DFT results

crystal; symmetry; case; functional; work function Φ [eV]
LuTaS2Se2; No. 6; freestanding sheet, layer count 1; PBE+D3(BJ); 5.67